Computed values

PBEsol ΔSCF on r2SCAN+rVV10 geometries run on a-HfO2 (6.7 OH/nm²), Nb atom (bonded to 5 Cl, and to O of the surface) of intact adsorbed NbCl5, coverage 0.84 per nm² (remark: not checked against measurements; one small patch, and a learned potential made the glass; a bond of the surface opens; less sure, as electrons probably drifted into a level that the hole pulls down; less sure for a transition metal in a compound) finished: niobium 3d5/2 core-electron binding energy shift (ΔCEBE) from Nb bonded to 5 Cl in gaseous NbCl5 = -2.71 eV